DFT results

compound  symmetry  case  functional  ionization potential [eV]
rhombohedral CuNF(10$\bar{1}$1) slab  #166  -  r2SCAN+D4  4.99
trigonal Pd$_2$TlSe$_3$(0001) slab  #164  -  r2SCAN+rVV10  5.03
monoclinic TcLi$_3$O$_5$(001) slab  #12  -  r2SCAN+rVV10  7.43
monoclinic PdLi$_2$O$_3$(131) slab  #12  -  DFT-r2SCAN  5.38
Nowotny–Juza CdLiAs(110) slab  -  -  r2SCAN+rVV10  4.35
LuAlO3  Pnma  (121) surface  r2SCAN+rVV10  6.67
delafossite RhCuO$_2$(01$\bar{1}$2) slab  -  -  DFT-r2SCAN  4.79
monoclinic LaSBr(100) slab  #14  -  r2SCAN+D4  6.51
trigonal RhTeCl(0001) slab  #164  -  r2SCAN+rVV10  6.31
trigonal CdI(0001) slab  #164  -  r2SCAN+D4  5.96
orthorhombic CoAsS(110) slab  #31  ISPIN = 1  r2SCAN+rVV10  5.19
Li2Ce4N4Se3  R-3m  (0001) surface  r2SCAN+rVV10  3.94